DFT results

Crystal; Space group; Case; Functional; Remark; Result
SrCa3S4; P4/mmm; +1.5% uniaxial strain along [110], other dimensions held; r2SCAN; -; "mean distance to the nearest neighbour 2.845 Å; shortest distance from Ca to its first shell of neighbours 2.814 Å; longest distance from Ca to its first shell of neighbours 2.944 Å"
ordered Mo₀.₅W₀.₅Si₂; Cmmm; on the lattice of MoWGe4; r2SCAN; -; "mean distance to the nearest neighbour 2.665 Å; mean distance from the Si site to its 10 nearest neighbours 2.723 Å"
Zn₄InGaO₇; P6₃/mmc; +3% uniaxial strain along [1-100], other dimensions held; r2SCAN; -; "mean distance to the nearest neighbour 1.983 Å; shortest distance from Zn to its first shell of neighbours 1.972 Å; longest distance from Zn to its first shell of neighbours 2.019 Å"
Mg₃Zn₂Se₂Te₃; Imm2; on the lattice of Cd3Zn2Se2Te3; r2SCAN; -; "mean distance to the nearest neighbour 2.663 Å; mean distance from the Mg site to its 4 nearest neighbours 2.766 Å"
CsInW₂O₈; P-3m1; -3% biaxial strain in the (10-10) plane, other dimensions held; r2SCAN; -; "mean distance to the nearest neighbour 1.904 Å; shortest distance from In to its first shell of neighbours 2.109 Å; longest distance from In to its first shell of neighbours 2.120 Å"
Pb3Ge3S2Se2Te2; Cm; on the lattice of Sn3Ge3S2Se2Te2; PBEsol; -; "mean distance to the nearest neighbour 2.713 Å; mean distance from the Pb site to its 6 nearest neighbours 2.990 Å"
SrCoO₆I; P312; on the lattice of SrRhO6I; HSE06; -; "mean distance to the nearest neighbour 1.979 Å; mean distance from the Co site to its 6 nearest neighbours 1.952 Å"
FeMnNi; I4mm; on the lattice of FePdNi; PBEsol; -; "mean distance to the nearest neighbour 2.520 Å; mean distance from the Mn site to its 12 nearest neighbours 2.609 Å"
BaCaZnBi₂; Cmc2₁; +1.5% biaxial strain in the (001) plane, other dimensions held; r2SCAN; -; "mean distance to the nearest neighbour 3.096 Å; shortest distance from Ca to its first shell of neighbours 3.255 Å; longest distance from Ca to its first shell of neighbours 3.313 Å"
monoclinic NiWO₄; -; +2% biaxial strain in the (001) plane, other dimensions held; HSE06; not the ground state; "mean distance to the nearest neighbour 1.875 Å; shortest distance from W to its first shell of neighbours 1.795 Å; longest distance from W to its first shell of neighbours 2.143 Å"
Al2PAsO8; Cmmm; +1.2% shear strain between [001] and [100]; HSE06; -; "mean distance to the nearest neighbour 1.745 Å; shortest distance from P to its first shell of neighbours 1.687 Å; longest distance from P to its first shell of neighbours 1.734 Å"
In2As2STe5; R3m; on the lattice of Bi2As2STe5; r2SCAN+rVV10; -; "mean distance to the nearest neighbour 2.844 Å; mean distance from the In site to its first shell of neighbours 2.872 Å"